DFT results

Task: estimate the DFT-HSE06 result for Fe₂La₂S₅ (Cmc2₁).
Answer: theoretical min. direct gap 2.00 eV

Q: What does DFT-r2SCAN give for V₄C₂As (Pnma)?
A: The orbital-resolved DOS at EF for V 3d (eV⁻¹ per V atom) is 0.85, the orbital-resolved DOS at EF for C 2p (eV⁻¹ per C atom) is 0.064, the orbital-resolved DOS at EF for As 4s (eV⁻¹ per As atom) is 0.012 and the orbital-resolved DOS at EF for As 4p (eV⁻¹ per As atom) is 0.093.

Task: estimate the r²SCAN+rVV10 result for Y₂DyCs₃Se₆ (C2/m).
Answer: minimum Dy–Se interatomic distance 2.88 Å, minimum Y–Se interatomic distance 2.89 Å and minimum Cs–Se interatomic distance 3.56 Å

Q: What does DFT-r2SCAN give for GaZn₆Mg₁₂ (R-3)?
A: The bare Drude plasma energy is 5.87 eV, the lowest principal unscreened plasma frequency is 5.76 eV, the lowest plasmon energy is 11.76 eV, the plasmonic quality factor −ε1/ε2 at 633 nm is 2.1, the αs (opaque sample) is 14 % and the T_vis of a 10 nm film is 16 %.